formula; space group; system; theory; ¹⁷O A_iso [MHz]; uniaxial hyperfine constant b of the oxygen-17 nucleus (A∥ = a + 2b) [MHz]; ¹⁷O CQ [MHz]; electric field gradient asymmetry parameter; spin-up minus spin-down electron count in the atom's Voronoi cell [electrons]; site-projected net spin of s character (PAW sphere) [electrons]
quartz (SiO2); P3221; N-for-O substitution complexed with a F interstitial, charge -1, spin 1/2, about C1 symmetry, nucleus: O with 2 Si at 1.59 to 1.72 Å, 2.5 Å from the atom with the most spin; HSE; -11.0; -3.83; -5.07; 0.24; 0.020; 0.001